crystal	space group	system	functional	remark	result	lab value
TbK2RbCl6	R3, #146	-	r2SCAN, of the electrons alone, at long wavelengths	-	refractive index 1.540; birefringence 0.006	-
Bi2SrO2F4	I4/mmm, #139	-	PBEsol	-	density 7.40 g/cm³	-
Sn2Hg3Dy3	Cmcm, #63	-	r2SCAN	-	formation energy -0.63 eV per atom	-
tetragonal hafnium dihydride	-	-	r2SCAN	-	density 11.59 g/cm³; cohesive energy 4.21 eV/atom; states at Fermi level 0.16 per eV per atom	density 11.37 g/cm³ (tetragonal, 298 K)
Nd2UO6	P-3m1	-	r2SCAN	without LO-TO splitting	highest zone-center phonon frequency 697 cm⁻¹	-
NiCa6O8	Fm-3m, #225	-	r2SCAN	-	formation energy -2.75 eV per atom	-
Nb2TaTe4	P2_1/m, #11	-	r2SCAN+rVV10	-	spin polarisation of the current, negative for the minority spin 0.0 %; root-mean-square Fermi velocity 2.51 10⁵ m/s; lowest plasma frequency of any direction 0.54 eV; resistivity times mean free path 44.6 10⁻¹⁶ Ω m²; resistivity times mean free path, along the best axis 16.9 10⁻¹⁶ Ω m²; resistivity times mean free path, along the worst axis 347.3 10⁻¹⁶ Ω m²	-
In2ScCl4F	P4/mmm, #123	-	r2SCAN+rVV10	-	density 3.36 g/cm³; energy above competing phases 8 meV/atom; cohesive energy 4.01 eV/atom	-
TcKO3	Pm-3m, #221	wavelength: 633, thickness: 20	PBEsol	-	yellowness b* -21; chroma C* 68; share of sunlight that a flat surface absorbs 36 %; share of daylight that a film 20 nm thick passes 86 %; width of the hyperbolic range of photon energy 0.00 eV	-
As2PTe3I3	P31m, #157	-	r2SCAN	-	hole mass in the heaviest direction 0.76 mₑ; holes' distance to the next band at their edge 0.70 eV; electrons' least distance to the next band, among the states near their edge 0.24 eV; holes' least distance to the next band, among the states near their edge 0.46 eV; mean hole mass within the layers in r2SCAN 0.49 mₑ	-
LaLuO2Te	P4/nmm	temperature: 300	r2SCAN+rVV10	-	share of the heat-carrying phonons' scattering that is by four-phonon collisions at 300 K by the Boltzmann equation in r2SCAN 10 %; free path beyond which half of the heat is carried at 300 K by the Boltzmann equation in r2SCAN 7.7 nm	-
SiB3N3H4	P2_1/c, #14	-	r2SCAN+rVV10	-	net magnetic moment 0.00 μB per atom	-
TlAlMo2O8 (thallium aluminum molybdate)	P-3m1, #164	-	PBEsol	-	volume 16.4 Å³ per atom	-
delafossite CuCoO2	R-3m	temperature: 300	Boltzmann equation in r2SCAN	-	mean lattice thermal conductivity at 300 K by the Boltzmann equation in r2SCAN 110.43 W/(m K)	-
RbCsBr6	P2_1, #4	-	r2SCAN	-	net magnetic moment 0.00 μB per atom	-
AuRbI2	C2/m, #12	-	r2SCAN+rVV10	-	change of the mean refractive index with pressure 130.45 10⁻³ per GPa; largest stress-optic coefficient 104.2 per TPa; largest Brillouin figure n⁷p²/ρv 1535.9 10⁻⁹ m² s/kg	-
Bi2PdZr3Hf3	P-62m, #189	-	r2SCAN	-	net magnetic moment 0.00 μB per atom	-
Mg2Ac	P6_3/mmc, #194	-	r2SCAN	-	volume 30.6 Å³ per atom	-
GaKSbH	Pmn2_1, #31	-	HSE06	-	formation energy -0.38 eV per atom	-
alpha-bismuth monobromide	-	-	r2SCAN+D4	-	formation energy -0.54 eV per atom	-
Ru3ZrC	Pm-3m, #221	-	r2SCAN, for the best-conducting or the mean polarisation	-	energy of the lowest plasmon for the best-conducting or the mean polarisation 12.00 eV	-
PdAuBe	P4/mmm	element: Pd	r2SCAN, initial state alone	-	mean initial-state estimate of the Pd 3d5/2 binding energy 336.03 eV; range of the initial-state estimates of Pd 3d5/2 over the sites 1.71 eV	-
anti-Th3P4-type Y4Sb3	-	-	r2SCAN	-	net magnetic moment 0.38 μB per atom	-
In2Rh3S2 shandite	-	-	r2SCAN	-	spin polarisation of the current, negative for the minority spin 0.0 %	-
RhRuZr2	Fm-3m, #225	-	PBEsol with the coupling to phonons	-	Sommerfeld coefficient γ 12.26 mJ/(mol K²)	-
OsLu2CF2	Immm, #71	-	r2SCAN+rVV10, from the optical spectrum	-	plasma energy of the free electrons 4.15 eV	-
K2Nb2Si3O12	P213	-	PBEsol	-	net magnetic moment 0.00 μB per atom	-
UCu4O5	I4/m, #87	-	r2SCAN+U	-	formation energy -1.40 eV per atom	-
Cu3Au-type Ir3Ta	-	-	PET-MAD, in a cluster expansion on structures that the potential relaxed and DFT didn't	-	share of antisites at 1000 K by a learned potential's cluster expansion 0.0 %; ordering energy by a learned potential's cluster expansion 365 meV per atom	-
Tl5Se2I	I4/mcm, #140	-	DD-r2SCANH with spin-orbit coupling	-	calculated band gap 1.08 eV	-
Pb2TeI2	P3m1	-	vdW-DF3-opt2	-	density 6.78 g/cm³; energy above competing phases 28 meV/atom	-
Ac3Rh2Au2	Cmmm	-	r2SCAN	-	volume 26.1 Å³ per atom	-